Mg6IrBi2 in P31m, neutral Mg vacancy (8-fold site), 27-atom cell, from the pure elements | MACE-MPA-0 (machine-learned potential) (remark: doubtful: it relaxed to a cell whose proportions differ from the given one's by over 8%) | formation energy: 1.6 eV